formula; space group; functional; result
AgCdGaTe3; Cm; HSEsol; cell volume per atom 31.1 Å³ per atom
TaNbSi4; Amm2; r2SCAN+rVV10; calculated VBM–CBM gap 0.00 eV